Calculated properties

gaseous Rh(EtCp)(chd), 10 Pa in 100 Pa of N2, chd: 1,3-cyclohexadiene / unimolecular rate theory on CCSD(T)//PBE0-D3(BJ) (remark: the same calculation in ωB97M-V missed its lab check on main-group rates; faster routes may be missing; the fastest channel needs a change of spin, so may be far slower) / log10 of an upper bound on the total one-step unimolecular decomposition rate in s⁻¹ (100 °C) -29.5 / log10 of an upper bound on the total one-step unimolecular decomposition rate in s⁻¹ (200 °C) -18.8 / log10 of an upper bound on the total one-step unimolecular decomposition rate in s⁻¹ (300 °C) -11.8 / log10 of an upper bound on the total one-step unimolecular decomposition rate in s⁻¹ (400 °C) -6.9 / temperature at which an upper bound on the total one-step unimolecular decomposition rate reaches 0.01 s⁻¹ 545 °C
gaseous Pt(CH3)3Cp, 10 Pa in 100 Pa of N2 / unimolecular rate theory on PBE0-D3(BJ) (remark: the same calculation in ωB97M-V missed its lab check on main-group rates; faster routes may be missing) / log10 of an upper bound on the total one-step unimolecular decomposition rate in s⁻¹ (100 °C) -11.1 / log10 of an upper bound on the total one-step unimolecular decomposition rate in s⁻¹ (200 °C) -4.8 / log10 of an upper bound on the total one-step unimolecular decomposition rate in s⁻¹ (300 °C) -0.8 / log10 of an upper bound on the total one-step unimolecular decomposition rate in s⁻¹ (400 °C) 2.1 / temperature at which an upper bound on the total one-step unimolecular decomposition rate reaches 0.01 s⁻¹ 265 °C
gaseous Ru(acac)2(CO)2, 10 Pa in 100 Pa of N2, acac: acetylacetonate / unimolecular rate theory on ωB97M-V//PBE0-D3(BJ) (remark: this method missed its lab check on main-group rates) / log10 of an upper bound on the total one-step unimolecular decomposition rate in s⁻¹ (100 °C) -3.9 / log10 of an upper bound on the total one-step unimolecular decomposition rate in s⁻¹ (200 °C) 0.8 / log10 of an upper bound on the total one-step unimolecular decomposition rate in s⁻¹ (300 °C) 3.8 / log10 of an upper bound on the total one-step unimolecular decomposition rate in s⁻¹ (400 °C) 5.8 / temperature at which an upper bound on the total one-step unimolecular decomposition rate reaches 0.01 s⁻¹ 135 °C
gaseous CH2CHCHCO, 10 Pa in 100 Pa of N2 / unimolecular rate theory on r2SCAN-D4//PBE0-D3(BJ) (remark: the same calculation in ωB97M-V missed its lab check on main-group rates; faster routes may be missing; the fastest channel needs a change of spin, so may be far slower; a species has a lower, rearranged form) / log10 of an upper bound on the total one-step unimolecular decomposition rate in s⁻¹ (100 °C) -20.7 / log10 of an upper bound on the total one-step unimolecular decomposition rate in s⁻¹ (200 °C) -12.7 / log10 of an upper bound on the total one-step unimolecular decomposition rate in s⁻¹ (300 °C) -7.7 / log10 of an upper bound on the total one-step unimolecular decomposition rate in s⁻¹ (400 °C) -4.3 / temperature at which an upper bound on the total one-step unimolecular decomposition rate reaches 0.01 s⁻¹ 495 °C
gaseous SiI3CH2CHCH2, 10 Pa in 100 Pa of N2 / unimolecular rate theory on r2SCAN-D4//PBE0-D3(BJ) (remark: the same calculation in ωB97M-V missed its lab check on main-group rates; faster routes may be missing) / log10 of an upper bound on the total one-step unimolecular decomposition rate in s⁻¹ (100 °C) -15.3 / log10 of an upper bound on the total one-step unimolecular decomposition rate in s⁻¹ (200 °C) -8.0 / log10 of an upper bound on the total one-step unimolecular decomposition rate in s⁻¹ (300 °C) -3.3 / log10 of an upper bound on the total one-step unimolecular decomposition rate in s⁻¹ (400 °C) 0.0 / temperature at which an upper bound on the total one-step unimolecular decomposition rate reaches 0.01 s⁻¹ 335 °C
gaseous BF3, 10 Pa in 100 Pa of N2 / unimolecular rate theory on r2SCAN-D4//PBE0-D3(BJ) (remark: the same calculation in ωB97M-V missed its lab check on main-group rates) / log10 of an upper bound on the total one-step unimolecular decomposition rate in s⁻¹ (100 °C) -82.7 / log10 of an upper bound on the total one-step unimolecular decomposition rate in s⁻¹ (200 °C) -62.4 / log10 of an upper bound on the total one-step unimolecular decomposition rate in s⁻¹ (300 °C) -49.3 / log10 of an upper bound on the total one-step unimolecular decomposition rate in s⁻¹ (400 °C) -40.1
gaseous MoI3, 10 Pa in 100 Pa of N2 / unimolecular rate theory on ωB97M-V//PBE0-D3(BJ) (remark: this method missed its lab check on main-group rates) / log10 of an upper bound on the total one-step unimolecular decomposition rate in s⁻¹ (100 °C) -18.4 / log10 of an upper bound on the total one-step unimolecular decomposition rate in s⁻¹ (200 °C) -12.1 / log10 of an upper bound on the total one-step unimolecular decomposition rate in s⁻¹ (300 °C) -8.0 / log10 of an upper bound on the total one-step unimolecular decomposition rate in s⁻¹ (400 °C) -5.2 / temperature at which an upper bound on the total one-step unimolecular decomposition rate reaches 0.01 s⁻¹ 580 °C
gaseous CH3N(CH3)CH2CHNCH3, 10 Pa in 100 Pa of N2 / unimolecular rate theory on PBE0-D3(BJ) (remark: the same calculation in ωB97M-V missed its lab check on main-group rates; faster routes may be missing) / log10 of an upper bound on the total one-step unimolecular decomposition rate in s⁻¹ (100 °C) -16.5 / log10 of an upper bound on the total one-step unimolecular decomposition rate in s⁻¹ (200 °C) -8.8 / log10 of an upper bound on the total one-step unimolecular decomposition rate in s⁻¹ (300 °C) -3.7 / log10 of an upper bound on the total one-step unimolecular decomposition rate in s⁻¹ (400 °C) -0.2 / temperature at which an upper bound on the total one-step unimolecular decomposition rate reaches 0.01 s⁻¹ 345 °C
gaseous Al(EtCp)(CH3)2, 10 Pa in 100 Pa of N2 / unimolecular rate theory on PBE0-D3(BJ) (remark: the same calculation in ωB97M-V missed its lab check on main-group rates) / log10 of an upper bound on the total one-step unimolecular decomposition rate in s⁻¹ (100 °C) -10.5 / log10 of an upper bound on the total one-step unimolecular decomposition rate in s⁻¹ (200 °C) -5.5 / log10 of an upper bound on the total one-step unimolecular decomposition rate in s⁻¹ (300 °C) -2.1 / log10 of an upper bound on the total one-step unimolecular decomposition rate in s⁻¹ (400 °C) 0.2 / temperature at which an upper bound on the total one-step unimolecular decomposition rate reaches 0.01 s⁻¹ 305 °C
gaseous CH3CH(CH3)NC(CH3)NC(CH3)CH3, 10 Pa in 100 Pa of N2 / unimolecular rate theory on ωB97M(2)//PBE0-D3(BJ) (remark: the same calculation in ωB97M-V missed its lab check on main-group rates; faster routes may be missing) / log10 of an upper bound on the total one-step unimolecular decomposition rate in s⁻¹ (100 °C) -25.3 / log10 of an upper bound on the total one-step unimolecular decomposition rate in s⁻¹ (200 °C) -15.5 / log10 of an upper bound on the total one-step unimolecular decomposition rate in s⁻¹ (300 °C) -9.2 / log10 of an upper bound on the total one-step unimolecular decomposition rate in s⁻¹ (400 °C) -4.7 / temperature at which an upper bound on the total one-step unimolecular decomposition rate reaches 0.01 s⁻¹ 480 °C
gaseous WOI, 10 Pa in 100 Pa of N2 / unimolecular rate theory on ωB97M-V//PBE0-D3(BJ) (remark: this method missed its lab check on main-group rates; spin-orbit coupling is treated only roughly; a ground state's spin is unsure) / log10 of an upper bound on the total one-step unimolecular decomposition rate in s⁻¹ (100 °C) -29.9 / log10 of an upper bound on the total one-step unimolecular decomposition rate in s⁻¹ (200 °C) -21.6 / log10 of an upper bound on the total one-step unimolecular decomposition rate in s⁻¹ (300 °C) -16.3 / log10 of an upper bound on the total one-step unimolecular decomposition rate in s⁻¹ (400 °C) -12.6
gaseous CH3C(CH3)O, 10 Pa in 100 Pa of N2 / unimolecular rate theory on PBE0-D3(BJ) (remark: the same calculation in ωB97M-V missed its lab check on main-group rates; faster routes may be missing) / log10 of an upper bound on the total one-step unimolecular decomposition rate in s⁻¹ (100 °C) -29.8 / log10 of an upper bound on the total one-step unimolecular decomposition rate in s⁻¹ (200 °C) -19.5 / log10 of an upper bound on the total one-step unimolecular decomposition rate in s⁻¹ (300 °C) -12.8 / log10 of an upper bound on the total one-step unimolecular decomposition rate in s⁻¹ (400 °C) -8.2 / temperature at which an upper bound on the total one-step unimolecular decomposition rate reaches 0.01 s⁻¹ 630 °C
gaseous CH3CH(CH3)NHCCH, 10 Pa in 100 Pa of N2 / unimolecular rate theory on PBE0-D3(BJ) (remark: the same calculation in ωB97M-V missed its lab check on main-group rates; faster routes may be missing) / log10 of an upper bound on the total one-step unimolecular decomposition rate in s⁻¹ (100 °C) -17.2 / log10 of an upper bound on the total one-step unimolecular decomposition rate in s⁻¹ (200 °C) -9.3 / log10 of an upper bound on the total one-step unimolecular decomposition rate in s⁻¹ (300 °C) -4.2 / log10 of an upper bound on the total one-step unimolecular decomposition rate in s⁻¹ (400 °C) -0.7 / temperature at which an upper bound on the total one-step unimolecular decomposition rate reaches 0.01 s⁻¹ 360 °C
gaseous NbCl5, 10 Pa in 100 Pa of N2 / unimolecular rate theory on ωB97M-V//PBE0-D3(BJ) (remark: this method missed its lab check on main-group rates) / log10 of an upper bound on the total one-step unimolecular decomposition rate in s⁻¹ (100 °C) -19.7 / log10 of an upper bound on the total one-step unimolecular decomposition rate in s⁻¹ (200 °C) -12.0 / log10 of an upper bound on the total one-step unimolecular decomposition rate in s⁻¹ (300 °C) -7.1 / log10 of an upper bound on the total one-step unimolecular decomposition rate in s⁻¹ (400 °C) -3.9 / temperature at which an upper bound on the total one-step unimolecular decomposition rate reaches 0.01 s⁻¹ 485 °C
gaseous Ir(acac)3, 10 Pa in 100 Pa of N2, acac: acetylacetonate / unimolecular rate theory on ωB97M-V//PBE0-D3(BJ) (remark: this method missed its lab check on main-group rates) / log10 of an upper bound on the total one-step unimolecular decomposition rate in s⁻¹ (100 °C) -21.6 / log10 of an upper bound on the total one-step unimolecular decomposition rate in s⁻¹ (200 °C) -12.3 / log10 of an upper bound on the total one-step unimolecular decomposition rate in s⁻¹ (300 °C) -6.2 / log10 of an upper bound on the total one-step unimolecular decomposition rate in s⁻¹ (400 °C) -2.0 / temperature at which an upper bound on the total one-step unimolecular decomposition rate reaches 0.01 s⁻¹ 400 °C
gaseous SiH3OC(CF3)(CHC(CF3)(O)), 10 Pa in 100 Pa of N2 / unimolecular rate theory on ωB97M(2)//PBE0-D3(BJ) (remark: the same calculation in ωB97M-V missed its lab check on main-group rates; faster routes may be missing) / log10 of an upper bound on the total one-step unimolecular decomposition rate in s⁻¹ (100 °C) -8.8 / log10 of an upper bound on the total one-step unimolecular decomposition rate in s⁻¹ (200 °C) -3.6 / log10 of an upper bound on the total one-step unimolecular decomposition rate in s⁻¹ (300 °C) -0.2 / log10 of an upper bound on the total one-step unimolecular decomposition rate in s⁻¹ (400 °C) 2.1 / temperature at which an upper bound on the total one-step unimolecular decomposition rate reaches 0.01 s⁻¹ 245 °C
gaseous MoCl3, 10 Pa in 100 Pa of N2 / unimolecular rate theory on PBE0-D3(BJ) (remark: the same calculation in ωB97M-V missed its lab check on main-group rates) / log10 of an upper bound on the total one-step unimolecular decomposition rate in s⁻¹ (100 °C) -39.4 / log10 of an upper bound on the total one-step unimolecular decomposition rate in s⁻¹ (200 °C) -28.4 / log10 of an upper bound on the total one-step unimolecular decomposition rate in s⁻¹ (300 °C) -21.3 / log10 of an upper bound on the total one-step unimolecular decomposition rate in s⁻¹ (400 °C) -16.4
gaseous RhCp(CO)2, 10 Pa in 100 Pa of N2 / unimolecular rate theory on ωB97M(2)//PBE0-D3(BJ) (remark: the same calculation in ωB97M-V missed its lab check on main-group rates; a ground state's spin is unsure) / log10 of an upper bound on the total one-step unimolecular decomposition rate in s⁻¹ (100 °C) -14.9 / log10 of an upper bound on the total one-step unimolecular decomposition rate in s⁻¹ (200 °C) -7.9 / log10 of an upper bound on the total one-step unimolecular decomposition rate in s⁻¹ (300 °C) -3.4 / log10 of an upper bound on the total one-step unimolecular decomposition rate in s⁻¹ (400 °C) -0.2 / temperature at which an upper bound on the total one-step unimolecular decomposition rate reaches 0.01 s⁻¹ 340 °C
gaseous CoI2, 10 Pa in 100 Pa of N2 / unimolecular rate theory on r2SCAN-D4//PBE0-D3(BJ) (remark: the same calculation in ωB97M-V missed its lab check on main-group rates; spin-orbit coupling is treated only roughly) / log10 of an upper bound on the total one-step unimolecular decomposition rate in s⁻¹ (100 °C) -29.7 / log10 of an upper bound on the total one-step unimolecular decomposition rate in s⁻¹ (200 °C) -21.2 / log10 of an upper bound on the total one-step unimolecular decomposition rate in s⁻¹ (300 °C) -15.7 / log10 of an upper bound on the total one-step unimolecular decomposition rate in s⁻¹ (400 °C) -11.9
gaseous Al(MeCp)(CH3)2, 10 Pa in 100 Pa of N2 / unimolecular rate theory on ωB97M-V//PBE0-D3(BJ) (remark: this method missed its lab check on main-group rates) / log10 of an upper bound on the total one-step unimolecular decomposition rate in s⁻¹ (100 °C) -14.5 / log10 of an upper bound on the total one-step unimolecular decomposition rate in s⁻¹ (200 °C) -8.6 / log10 of an upper bound on the total one-step unimolecular decomposition rate in s⁻¹ (300 °C) -4.8 / log10 of an upper bound on the total one-step unimolecular decomposition rate in s⁻¹ (400 °C) -2.1 / temperature at which an upper bound on the total one-step unimolecular decomposition rate reaches 0.01 s⁻¹ 405 °C
gaseous CH2NH, 10 Pa in 100 Pa of N2 / unimolecular rate theory on r2SCAN-D4//PBE0-D3(BJ) (remark: the same calculation in ωB97M-V missed its lab check on main-group rates) / log10 of an upper bound on the total one-step unimolecular decomposition rate in s⁻¹ (100 °C) -35.5 / log10 of an upper bound on the total one-step unimolecular decomposition rate in s⁻¹ (200 °C) -25.4 / log10 of an upper bound on the total one-step unimolecular decomposition rate in s⁻¹ (300 °C) -18.8 / log10 of an upper bound on the total one-step unimolecular decomposition rate in s⁻¹ (400 °C) -14.2
gaseous Si(CH3)3(N(CH3)2), 10 Pa in 100 Pa of N2 / unimolecular rate theory on PBE0-D3(BJ) (remark: the same calculation in ωB97M-V missed its lab check on main-group rates; faster routes may be missing) / log10 of an upper bound on the total one-step unimolecular decomposition rate in s⁻¹ (100 °C) -28.0 / log10 of an upper bound on the total one-step unimolecular decomposition rate in s⁻¹ (200 °C) -17.9 / log10 of an upper bound on the total one-step unimolecular decomposition rate in s⁻¹ (300 °C) -11.4 / log10 of an upper bound on the total one-step unimolecular decomposition rate in s⁻¹ (400 °C) -6.8 / temperature at which an upper bound on the total one-step unimolecular decomposition rate reaches 0.01 s⁻¹ 550 °C
gaseous Rh(CH2CHCHCH2)Cp, 10 Pa in 100 Pa of N2 / unimolecular rate theory on ωB97M(2)//PBE0-D3(BJ) (remark: the same calculation in ωB97M-V missed its lab check on main-group rates; the fastest channel needs a change of spin, so may be far slower) / log10 of an upper bound on the total one-step unimolecular decomposition rate in s⁻¹ (100 °C) -30.9 / log10 of an upper bound on the total one-step unimolecular decomposition rate in s⁻¹ (200 °C) -20.0 / log10 of an upper bound on the total one-step unimolecular decomposition rate in s⁻¹ (300 °C) -13.0 / log10 of an upper bound on the total one-step unimolecular decomposition rate in s⁻¹ (400 °C) -8.1 / temperature at which an upper bound on the total one-step unimolecular decomposition rate reaches 0.01 s⁻¹ 585 °C
gaseous Cu(hfac)(vtms), 10 Pa in 100 Pa of N2, hfac: hexafluoroacetylacetonate, vtms: vinyltrimethylsilane, SiC5H12 / unimolecular rate theory on r2SCAN-D4//PBE0-D3(BJ) (remark: the same calculation in ωB97M-V missed its lab check on main-group rates) / log10 of an upper bound on the total one-step unimolecular decomposition rate in s⁻¹ (100 °C) -10.6 / log10 of an upper bound on the total one-step unimolecular decomposition rate in s⁻¹ (200 °C) -4.1 / log10 of an upper bound on the total one-step unimolecular decomposition rate in s⁻¹ (300 °C) 0.1 / log10 of an upper bound on the total one-step unimolecular decomposition rate in s⁻¹ (400 °C) 3.0 / temperature at which an upper bound on the total one-step unimolecular decomposition rate reaches 0.01 s⁻¹ 245 °C
gaseous ScCp2Cl, 10 Pa in 100 Pa of N2 / unimolecular rate theory on r2SCAN-D4//PBE0-D3(BJ) (remark: the same calculation in ωB97M-V missed its lab check on main-group rates; faster routes may be missing) / log10 of an upper bound on the total one-step unimolecular decomposition rate in s⁻¹ (100 °C) -37.8 / log10 of an upper bound on the total one-step unimolecular decomposition rate in s⁻¹ (200 °C) -23.8 / log10 of an upper bound on the total one-step unimolecular decomposition rate in s⁻¹ (300 °C) -15.5 / log10 of an upper bound on the total one-step unimolecular decomposition rate in s⁻¹ (400 °C) -10.1 / temperature at which an upper bound on the total one-step unimolecular decomposition rate reaches 0.01 s⁻¹ 645 °C
gaseous BH2OCH(CH2N(CH3)2)(CH3), 10 Pa in 100 Pa of N2 / unimolecular rate theory on ωB97M(2)//PBE0-D3(BJ) (remark: the same calculation in ωB97M-V missed its lab check on main-group rates; faster routes may be missing) / log10 of an upper bound on the total one-step unimolecular decomposition rate in s⁻¹ (100 °C) -23.2 / log10 of an upper bound on the total one-step unimolecular decomposition rate in s⁻¹ (200 °C) -14.7 / log10 of an upper bound on the total one-step unimolecular decomposition rate in s⁻¹ (300 °C) -8.6 / log10 of an upper bound on the total one-step unimolecular decomposition rate in s⁻¹ (400 °C) -4.4 / temperature at which an upper bound on the total one-step unimolecular decomposition rate reaches 0.01 s⁻¹ 470 °C
gaseous cyclo[CH(CH2CH3)CH2CH2CH2CH2CH2], 10 Pa in 100 Pa of N2 / unimolecular rate theory on ωB97M-V//PBE0-D3(BJ) (remark: this method missed its lab check on main-group rates; faster routes may be missing) / log10 of an upper bound on the total one-step unimolecular decomposition rate in s⁻¹ (100 °C) -30.3 / log10 of an upper bound on the total one-step unimolecular decomposition rate in s⁻¹ (200 °C) -19.6 / log10 of an upper bound on the total one-step unimolecular decomposition rate in s⁻¹ (300 °C) -12.5 / log10 of an upper bound on the total one-step unimolecular decomposition rate in s⁻¹ (400 °C) -7.6 / temperature at which an upper bound on the total one-step unimolecular decomposition rate reaches 0.01 s⁻¹ 565 °C
gaseous CH3NHCH2CH2N(CH3)CH3, 10 Pa in 100 Pa of N2 / unimolecular rate theory on ωB97M(2)//PBE0-D3(BJ) (remark: the same calculation in ωB97M-V missed its lab check on main-group rates) / log10 of an upper bound on the total one-step unimolecular decomposition rate in s⁻¹ (100 °C) -22.1 / log10 of an upper bound on the total one-step unimolecular decomposition rate in s⁻¹ (200 °C) -13.0 / log10 of an upper bound on the total one-step unimolecular decomposition rate in s⁻¹ (300 °C) -7.1 / log10 of an upper bound on the total one-step unimolecular decomposition rate in s⁻¹ (400 °C) -2.9 / temperature at which an upper bound on the total one-step unimolecular decomposition rate reaches 0.01 s⁻¹ 425 °C
gaseous cyclo[CH2CH2CH2CH2CH2CH2], 10 Pa in 100 Pa of N2 / unimolecular rate theory on CCSD(T)//PBE0-D3(BJ) (remark: the same calculation in ωB97M-V missed its lab check on main-group rates; faster routes may be missing) / log10 of an upper bound on the total one-step unimolecular decomposition rate in s⁻¹ (100 °C) -39.9 / log10 of an upper bound on the total one-step unimolecular decomposition rate in s⁻¹ (200 °C) -27.6 / log10 of an upper bound on the total one-step unimolecular decomposition rate in s⁻¹ (300 °C) -19.6 / log10 of an upper bound on the total one-step unimolecular decomposition rate in s⁻¹ (400 °C) -14.0 / temperature at which an upper bound on the total one-step unimolecular decomposition rate reaches 0.01 s⁻¹ 790 °C
gaseous TaCl4, 10 Pa in 100 Pa of N2 / unimolecular rate theory on r2SCAN-D4//PBE0-D3(BJ) (remark: the same calculation in ωB97M-V missed its lab check on main-group rates; a ground state's spin is unsure) / log10 of an upper bound on the total one-step unimolecular decomposition rate in s⁻¹ (100 °C) -44.3 / log10 of an upper bound on the total one-step unimolecular decomposition rate in s⁻¹ (200 °C) -31.5 / log10 of an upper bound on the total one-step unimolecular decomposition rate in s⁻¹ (300 °C) -23.2 / log10 of an upper bound on the total one-step unimolecular decomposition rate in s⁻¹ (400 °C) -17.5
gaseous vtms, 10 Pa in 100 Pa of N2, vtms: vinyltrimethylsilane, SiC5H12 / unimolecular rate theory on CCSD(T)//PBE0-D3(BJ) (remark: the same calculation in ωB97M-V missed its lab check on main-group rates; faster routes may be missing) / log10 of an upper bound on the total one-step unimolecular decomposition rate in s⁻¹ (100 °C) -33.8 / log10 of an upper bound on the total one-step unimolecular decomposition rate in s⁻¹ (200 °C) -22.7 / log10 of an upper bound on the total one-step unimolecular decomposition rate in s⁻¹ (300 °C) -15.4 / log10 of an upper bound on the total one-step unimolecular decomposition rate in s⁻¹ (400 °C) -10.4 / temperature at which an upper bound on the total one-step unimolecular decomposition rate reaches 0.01 s⁻¹ 675 °C
gaseous Hdmpd, 10 Pa in 100 Pa of N2, Hdmpd: 2,4-dimethyl-1,3-pentadiene, dmpd: 2,4-dimethylpentadienyl / unimolecular rate theory on ωB97M(2)//PBE0-D3(BJ) (remark: the same calculation in ωB97M-V missed its lab check on main-group rates; faster routes may be missing) / log10 of an upper bound on the total one-step unimolecular decomposition rate in s⁻¹ (100 °C) -32.8 / log10 of an upper bound on the total one-step unimolecular decomposition rate in s⁻¹ (200 °C) -21.8 / log10 of an upper bound on the total one-step unimolecular decomposition rate in s⁻¹ (300 °C) -14.6 / log10 of an upper bound on the total one-step unimolecular decomposition rate in s⁻¹ (400 °C) -9.5 / temperature at which an upper bound on the total one-step unimolecular decomposition rate reaches 0.01 s⁻¹ 640 °C